DFT results

At the HSE06 level, Ti2NbAl5 in Pmmm (remark: doubtful: it includes the strain energy of another functional's geometry) shows a heat of formation of -0.47 eV atom⁻¹.
According to r2SCAN, orthorhombic ordered W0.5Mo0.5Si in Imm2 has a heat of formation of -0.15 eV atom⁻¹.
At the LDA level, rocksalt scandium mononitride in Fm-3m shows a density of states within about 0.4 eV of the Fermi energy of 0.045 states/eV per atom.
At the PET-OMat-S (machine-learned potential) level, orthorhombic intermetallic Pd3Pt3Cu2 in Immm shows a heat of formation of -0.09 eV atom⁻¹.
According to r2SCAN, tetragonal B2NP in I-42d (at 3 gigapascals) has a (V − V0)/V0 of -1.198 %.
At the PBEsol level, monoclinic Ti4B3C in Cm shows an average volume per atom of 10.0 Å^3/atom.
At the HSE06 level, tetragonal intermetallic Ca2AgZn in P4/mmm shows a lowest optical phonon frequency at Γ (imaginary shown as negative) of 40.48 cm^-1.
According to PET-MAD-S 1.6 (machine-learned potential), trigonal Pb4Cd2Se5Te in P-3m1 (+1.5% (0001) biaxial strain, out-of-plane dimension fixed) (remark: without LO-TO splitting) has a top zone-centre optical mode of 148 cm^-1.
According to LDA, Zr4InAl in P-6m2 has a heat of formation of -0.35 eV atom⁻¹.
According to r2SCAN, CrRu2Zn in Fm-3m (at 10 GPa) (remark: without LO-TO splitting) has a top zone-centre optical mode of 262 cm^-1.
At the HSE06 level, orthorhombic intermetallic Pd5Ag3 in Cmmm (uniaxial [010] strain of +1.6%) shows a density of states within about 0.2 eV of the Fermi energy of 0.463 states/eV per atom, a strain energy Es of 1.014 meV per atom and a tension-positive uniaxial stress of 1.436 GPa.
At the HSE06 level, cubic intermetallic Zr2MoAu in Fm-3m (in the unit cell of Ti2MoAu) shows a lowest optical phonon frequency at Γ (imaginary shown as negative) of 181.4 cm^-1.
At the PBEsol level, LaRhSn3 in I4mm shows a lowest optical phonon frequency at Γ (imaginary shown as negative) of 69.92 cm^-1.
At the WC level, MgZrAuZn in F-43m (on the lattice of MgZrAuAg) shows a density of states within about 0.2 eV of the Fermi energy of 0.427 states/eV per atom and an average vF of 5.544 10⁵ m/s.
At the r2SCAN level, AuGeBi in P3m1 shows a lowest optical phonon frequency at Γ (imaginary shown as negative) of 67.29 cm^-1.
At the PBEsol level, hexagonal intermetallic WPd3 in P63/mmc (remark: without LO-TO splitting) shows a top zone-centre optical mode of 240 cm^-1.